HSE06 on r²SCAN geometries gives an O atom (bonded to 2 In and 1 Ga; 3.38 Å from the defect) at an O vacancy (charge 0; the missing O was bonded to 1 In and 3 Zn; nearest metals Zn at 1.7 Å, Zn at 1.9 Å, In at 2.0 Å, Zn at 2.5 Å and Ga at 3.5 Å) in amorphous InGaZnO4 (remark: such values missed their lab check; a learned potential made the glass; it may ionize in a larger cell; the sign means little, as η is near 1) a quadrupole coupling C_Q of ¹⁷O of 3.76 MHz.

HSE06 on r²SCAN geometries gives an O atom (bonded to 1 In and 3 Zn; 3.90 Å from the defect) at an O vacancy holding two H (charge +2; as one H on metal and a hydroxyl; the missing O was bonded to 1 In, 1 Ga and 2 Zn; nearest metals In at 2.0 Å, Zn at 2.2 Å, Zn at 2.4 Å, Ga at 2.6 Å and Zn at 3.5 Å) in amorphous In-Ga-Zn oxide (In:Ga:Zn = 1:1:2) (remark: such values missed their lab check; a learned potential made the glass; includes a lasting rearrangement of the glass) a quadrupole coupling C_Q of ¹⁷O of -1.01 MHz.

LAK on r²SCAN geometries predicts that an O atom (bonded to 2 In, 1 Ga and 1 Zn; to 3 In and 1 Zn without the defect; 2.96 Å from the defect) at interstitial H (charge -1; as a hydroxyl; nearest metals Zn at 2.4 Å, Ga at 2.5 Å, Ga at 2.6 Å, In at 2.8 Å and Ga at 2.8 Å) in a-In–Ga–Zn–O with cation ratio In:Ga:Zn = 2:1:2 (remark: such values missed their lab check; a learned potential made the glass; the structure isn't a minimum in HSE06; it may ionize in a larger cell; metals trap two of the electrons, and in HSE06 such forms are almost never as stable as charge +1; includes a lasting rearrangement of the glass) has a quadrupole coupling C_Q of ¹⁷O of 2.28 MHz.

r²SCAN predicts that an O atom (bonded to 1 In and 3 Zn at 1.96 to 2.12 Å) in amorphous In-Zn-O with In:Zn = 1:3 (sample 2, generated by quenching, no defect introduced) (remark: such values missed their lab check; a learned potential made the glass) has a quadrupole coupling C_Q of ¹⁷O of 3.06 MHz and a field-gradient asymmetry η of 0.35.

HSE06 on r²SCAN geometries predicts that an O atom (bonded to 1 In and 2 Ga; 3.78 Å from the defect) at an O vacancy holding one H (charge +1; as H on metal; the missing O was bonded to 1 In and 3 Ga; nearest metals Ga at 2.1 Å, Ga at 2.1 Å, In at 2.2 Å, Ga at 2.4 Å and Ga at 3.2 Å) in amorphous In-Ga-O with In:Ga = 1:2 (remark: such values missed their lab check; a learned potential made the glass) has a quadrupole coupling C_Q of ¹⁷O of 3.24 MHz.

HSE06 on r²SCAN geometries gives an O atom (bonded to 1 In, 1 Ga and 1 Zn; 3.06 Å from the defect) at interstitial H (charge -1; as H on metal; nearest metals In at 1.9 Å, Ga at 2.0 Å, Ga at 2.1 Å, Ga at 2.8 Å and Zn at 3.4 Å) in a-In–Ga–Zn–O with cation ratio In:Ga:Zn = 4:2:3 (remark: such values missed their lab check; a learned potential made the glass; usually not the lowest form at this charge) a quadrupole coupling C_Q of ¹⁷O of 5.11 MHz.

LAK on r²SCAN geometries predicts that an O atom (bonded to 3 Zn; to 4 Zn without the defect; 2.75 Å from the defect) at an O vacancy (charge +2; the missing O was bonded to 1 In, 1 Ga and 2 Zn; nearest metals Ga at 2.0 Å, Zn at 2.1 Å, Zn at 2.6 Å, In at 2.7 Å and Zn at 3.2 Å) in amorphous In-Ga-Zn oxide (In:Ga:Zn = 1:1:4) (remark: such values missed their lab check; a learned potential made the glass; includes a lasting rearrangement of the glass) has a quadrupole coupling C_Q of ¹⁷O of 1.96 MHz.

HSE06 on r²SCAN geometries gives an O atom (bonded to 1 In and 4 Zn at 1.94 to 2.36 Å) in amorphous In-Zn-O with In:Zn = 1:1 (sample 3, generated by quenching, no defect introduced) (remark: such values missed their lab check; a learned potential made the glass) a quadrupole coupling C_Q of ¹⁷O of 3.10 MHz.

r²SCAN with semicore states gives an O atom (bonded to 1 In, 1 Ga and 2 Zn at 1.94 to 2.19 Å) (the higher in coupling of 2 such) in amorphous In-Ga-Zn oxide (In:Ga:Zn = 1:3:2) (defect-free, quenched sample 3) (remark: such values missed their lab check; a learned potential made the glass) a quadrupole coupling C_Q of ¹⁷O of 2.75 MHz.

r²SCAN gives an O atom (bonded to 3 Ga; 2.43 Å from the defect) at an O vacancy (charge +2; the missing O was bonded to 4 Ga; nearest metals Ga at 1.9 Å, Ga at 2.1 Å, Ga at 2.4 Å, Ga at 2.6 Å and Ga at 3.1 Å) in non-crystalline Ga2O3 (remark: such values missed their lab check; a learned potential made the glass) a quadrupole coupling C_Q of ¹⁷O of 6.32 MHz and a field-gradient asymmetry η of 0.60.

r²SCAN predicts that an O atom (bonded to 3 In and 1 Ga at 1.94 to 2.24 Å) in amorphous In-Ga-O with In:Ga = 2:1 (sample 2, generated by quenching, no defect introduced) (remark: such values missed their lab check; a learned potential made the glass) has a quadrupole coupling C_Q of ¹⁷O of 2.41 MHz and a field-gradient asymmetry η of 0.57.

r²SCAN with semicore states predicts that an O atom (bonded to 2 Ga and 2 Zn at 1.90 to 2.12 Å) in a-In–Ga–Zn–O with cation ratio In:Ga:Zn = 1:3:6 (sample 4, generated by quenching, no defect introduced) (remark: such values missed their lab check; a learned potential made the glass; the sign means little, as η is near 1) has a quadrupole coupling C_Q of ¹⁷O of 2.20 MHz.